Simulation summary

| Crystal | System | Method | Remark | Result |
|---|---|---|---|---|
| (101)-oriented α-cristobalite SiO2 with a single-silanol surface concentration of 4.9 × 10¹⁴ cm⁻² | C atom (in C8H21HfO4; bonded to 2 H, O and C; C-O 1.45 Å, C-C 1.51 Å) of reacted Hf(OEt)4 (turned into C8H21HfO4 (with H from the slab, on O)), coverage 0.61 per nm² | r2SCAN on r2SCAN+rVV10 geometries | other products may be lower | ground-state Bader charge of C 0.45 e; final-state Bader charge of C, including the core-hole charge -0.57 e; gain in QTAIM electron population of the adsorbate due to the core hole (exaggerates the charge transfer) 0.07 |
| clean (111) surface of copper | C atom (bonded to 2 H, N and C; one of 2 alike) of intact adsorbed ethylenediamine, coverage 1.14 per nm² | r2SCAN on r2SCAN+rVV10 geometries | the hole is probably overscreened in this small cell | final-state Bader charge of C, including the core-hole charge -0.77 e; gain in QTAIM electron population of the adsorbate due to the core hole (exaggerates the charge transfer) 0.47 |
| clean (111) surface of iridium | C atom (in CH3Cl2Si; bonded to 3 H and Si) of reacted SiMeCl3 (split into CH3Cl2Si (on Ir) and Cl (on Ir)), coverage 0.98 per nm² | r2SCAN on r2SCAN+rVV10 geometries | other products may be lower | ground-state Bader charge of C -0.80 e; final-state Bader charge of C, including the core-hole charge -1.42 e; gain in QTAIM electron population of the adsorbate due to the core hole (exaggerates the charge transfer) 0.70 |
| clean (0001) surface of ruthenium | C atom (in C8H8O2Ru; bonded to 2 H and 2 C; one of 2 alike) of reacted tricarbonyl(1,3-cyclohexadiene)ruthenium (split into C8H8O2Ru (on Ru) and CO (on Ru)), coverage 0.99 per nm² | r2SCAN on r2SCAN+rVV10 geometries | other products may be lower | ground-state Bader charge of C 0.02 e |
| hydroxylated monoclinic HfO2(-111), with 2.3 terminal OH and 2.3 bridging OH per nm² | C atom (in C2H3O2; bonded to 3 H and C) of reacted acetic acid (split into C2H3O2 (on Hf) and H (on O)), coverage 0.76 per nm² | r2SCAN on r2SCAN+rVV10 geometries | other products may be lower | ground-state Bader charge of C 0.03 e; final-state Bader charge of C, including the core-hole charge -1.11 e; gain in QTAIM electron population of the adsorbate due to the core hole (exaggerates the charge transfer) 0.14 |
| Si(100)-(2×1) with two F atoms per dimer, one at each end | C atom (in C7H5CoO2; bonded to H, 2 C and Co; one of 5 alike) of reacted CoCp(CO)2 (inserted into a surface Si-Si bond), coverage 0.85 per nm² | r2SCAN on r2SCAN+rVV10 geometries | other products may be lower | ground-state Bader charge of C -0.09 e; final-state Bader charge of C, including the core-hole charge -1.22 e; gain in QTAIM electron population of the adsorbate due to the core hole (exaggerates the charge transfer) 0.23; range (max − min) of C 1s shifts over like atoms in the initial-state approximation 0.14 eV |
| Mo(110), with half a layer of O in threefold hollows (2×1) | C atom (in C8H8O2Ru; bonded to O and Ru, and to 3 Mo of the surface) of reacted tricarbonyl(1,3-cyclohexadiene)ruthenium (split into C8H8O2Ru (on Mo and O) and CO (on Mo)), coverage 0.89 per nm² | r2SCAN on r2SCAN+rVV10 geometries | other products may be lower | ground-state Bader charge of C 0.44 e; final-state Bader charge of C, including the core-hole charge -0.27 e; gain in QTAIM electron population of the adsorbate due to the core hole (exaggerates the charge transfer) 1.05 |
| TiN(111) with a mixed O/OH termination (O:OH = 2:1) filling all sites of the next N layer | C atom (in C4HF5, which has no bond to the surface; bonded to 2 C and F) of reacted hexafluorobutadiene (split into C4HF5 (with H from the slab, with no bond to the surface) and HF (with H from the slab, with no bond to the surface)), coverage 1.08 per nm² | r2SCAN on r2SCAN+rVV10 geometries | an idealized termination; other products may be lower | ground-state Bader charge of C 0.80 e |
| bare, unpassivated (110) RuAl | C atom (in C2H6Si; bonded to 3 H and Si; one of 2 alike) of reacted SiHMe3 (split into C2H6Si (on Ru), H (on Ru) and CH3 (on Ru)), coverage 1.00 per nm² | r2SCAN on r2SCAN+rVV10 geometries | other products may be lower | ground-state Bader charge of C -0.66 e; final-state Bader charge of C, including the core-hole charge -1.35 e; gain in QTAIM electron population of the adsorbate due to the core hole (exaggerates the charge transfer) 0.63 |